Computed values

compound	case	theory	remark	reaction energy (electronic) [eV]	Gibbs free energy of reaction at 200 °C and 1 bar partial pressure of each gas [eV]	Gibbs free energy of reaction at 300 °C and 1 bar partial pressure of each gas [eV]	Gibbs free energy of reaction at 400 °C and 1 bar partial pressure of each gas [eV]
the reaction MoF6(g) + 2 NH3(g) → Mo(s) + N2(g) + 6 HF(g)	-	r2SCAN+rVV10//rev-vdW-DF2	this method missed its lab check, putting depositions too far uphill	3.53	0.62	0.07	-0.49
reaction Ru(CH2CHCHCH2)(PhEt)(g) + 4 CH3OH(g) → Ru(s) + 3 CH3CH2CHCH2(g) + 4 HCHO(g)	PhEt: ethylbenzene	r2SCAN+rVV10//rev-vdW-DF2	this method missed its lab check, putting depositions too far uphill	2.39	0.20	-0.17	-0.55